Simulation summary

Al(iPr-amd)I2 fragment adsorbed on Al-terminated Ni₂Al₃(101̄1), iPr-amd: N,N'-diisopropylacetamidinate | detailed balance with unit sticking on rev-vdW-DF2 (remark: this method missed its lab check on binding energies; some starts fell apart, so it may be short-lived) | base-10 logarithm of the desorption rate constant in s⁻¹ at 200 °C -2.2 | base-10 logarithm of the desorption rate constant in s⁻¹ at 300 °C 1.7 | base-10 logarithm of the desorption rate constant in s⁻¹ at 400 °C 4.5
Al(C₂H₅)₃ adsorbate on NiAl(100), Al-terminated | detailed balance with unit sticking on rev-vdW-DF2 (remark: this method missed its lab check on binding energies; some starts fell apart, so it may be short-lived) | base-10 logarithm of the desorption rate constant in s⁻¹ at 200 °C 3.0 | base-10 logarithm of the desorption rate constant in s⁻¹ at 300 °C 5.6 | base-10 logarithm of the desorption rate constant in s⁻¹ at 400 °C 7.5
N(CH₃)₃ on aluminum-terminated D0₂₃-structured ZrAl₃(110) | detailed balance with unit sticking on rev-vdW-DF2 (remark: this method missed its lab check on binding energies) | base-10 logarithm of the desorption rate constant in s⁻¹ at 200 °C 5.4 | base-10 logarithm of the desorption rate constant in s⁻¹ at 300 °C 7.3 | base-10 logarithm of the desorption rate constant in s⁻¹ at 400 °C 8.6
CH₃CHCHN(CH₃)CH₃ on θ-CuAl₂(101), Al/Cu termination | detailed balance with unit sticking on optB88-vdW//rev-vdW-DF2 (remark: the same calculation in rev-vdW-DF2 missed its lab check on binding energies) | base-10 logarithm of the desorption rate constant in s⁻¹ at 200 °C 7.5 | base-10 logarithm of the desorption rate constant in s⁻¹ at 300 °C 9.2 | base-10 logarithm of the desorption rate constant in s⁻¹ at 400 °C 10.4